formula & symmetry & system & functional & result \\
\hline
Ba3ScBi2O9 & No. 164 & antimony dopant on a bismuth site (SbBi), 1 of 4 replaced & LDA & density of states N(E) averaged over approximately E_F ± 0.4 eV 0.120 states/eV per atom \\
famatinite Cu3SbS4 & No. 121 & bismuth dopant on an antimony site (BiSb), 1 of 4 replaced & PBEsol & density of states N(E) averaged over approximately E_F ± 0.4 eV 0.406 states/eV per atom \\
PtAg3 & No. 221 & gold dopant on a silver site (AuAg), 1 of 24 replaced & PBEsol & density of states N(E) averaged over approximately E_F ± 0.4 eV 0.371 states/eV per atom \\
Mg7TiH16 & No. 225 & neutral magnesium vacancy (VMg) (site 1 of 2), supercell size: 24 atoms & rMS-RPBEl & density of states N(E) averaged over approximately E_F ± 0.4 eV 0.175 states/eV per atom; total spin magnetic moment of the cell 0.638 Bohr magnetons; largest on-site spin moment 0.412 Bohr magnetons \\
ZrZn3 & Pm-3m & neutral Zn vacancy, 32-atom cell & r2SCAN & density of states N(E) averaged over approximately E_F ± 0.4 eV 0.566 states/eV per atom \\
V9Te8 & No. 1 & niobium dopant on a vanadium site (Nb_V) (site 1 of 9), 1 of 18 replaced & LDA & density of states N(E) averaged over approximately E_F ± 0.4 eV 0.712 states/eV per atom \\
Ca2Rh3Zn & R-3m & Ga substituting for Zn, 1 in 4 & HSE06 & density of states N(E) averaged over approximately E_F ± 0.4 eV 0.409 states/eV per atom \\
NiBiTe & Pmn21 & - & HSE06 & density of states N(E) averaged over approximately E_F ± 0.4 eV 0.421 states/eV per atom \\
RhCo2Pt & No. 123 & neutral platinum vacancy (VPt), supercell size: 32 atoms & r²SCAN+rVV10 & density of states N(E) averaged over approximately E_F ± 0.4 eV 0.835 states/eV per atom; electron spin polarization in an energy window around E_F -54.92 %; total spin magnetic moment of the cell 43.82 Bohr magnetons; largest on-site spin moment 2.231 Bohr magnetons \\
L12 TaCo3 & - & - & r2SCAN & density of states N(E) averaged over approximately E_F ± 0.4 eV 0.801 states/eV per atom \\
Mo4AlGeC2 & No. 38 & - & PBEsol & density of states N(E) averaged over approximately E_F ± 0.4 eV 0.589 states/eV per atom \\
La2Rh2In & No. 127 & - & r2SCAN & density of states N(E) averaged over approximately E_F ± 0.4 eV 0.597 states/eV per atom \\